crystal	space group	case	method	result
Cu2AgCo9	P-1	-	PBEsol	longest Ag bond length in the first coordination shell 2.578 Å
AgFeSnSe4	Imma	-	PBEsol	longest Ag bond length in the first coordination shell 2.603 Å
CuAg2Li3	Amm2	-	r2SCAN	longest Ag bond length in the first coordination shell 2.874 Å
Ag2HgSnSe4	Pmn21	+1% uniaxial strain along [010]	r2SCAN	longest Ag bond length in the first coordination shell 2.685 Å; mean transverse normal strain -0.371 %
Ag2GeS3	Cc	under biaxial strain of -3% in the (001) plane	PBEsol	longest Ag bond length in the first coordination shell 2.566 Å; strain perpendicular to the (001) plane 3.191 %
CuAgSe6	C2/m	under biaxial strain of +2% in the (100) plane	r²SCAN+rVV10	longest Ag bond length in the first coordination shell 2.627 Å; strain perpendicular to the (100) plane -2.027 %
Pt6Ag2Zn	Fmmm	+2.4% biaxial strain in the (001) plane	r2SCAN	longest Ag bond length in the first coordination shell 2.842 Å; strain perpendicular to the (001) plane -3.306 %
Yb2AgAuIn4	Amm2	+3% uniaxial strain along [010]	r2SCAN	longest Ag bond length in the first coordination shell 3.303 Å; mean transverse normal strain -0.959 %